DFT results

Formula & Space group & Theory & Result \\
\hline
TiW3CN3 & P3m1, #156 & PBEsol & calculated band gap 0.00 eV \\
Sc4PtNi2Al & R-3m, #166 & PBEsol & elastic constant C33 169.3 GPa; elastic constant C44 36.26 GPa; Poisson's ratio (Hill average) 0.344; longitudinal speed of sound in a polycrystal 5.074 km/s; transverse speed of sound in a polycrystal 2.471 km/s; elastic Debye temperature 322.7 K \\
Ru2CoNiAl4 & P4mm, #99 & HSE06 & volume 12.4 Å³/atom \\
VMoN2 & P-6m2, #187 & PBEsol & formation energy -0.96 eV/atom \\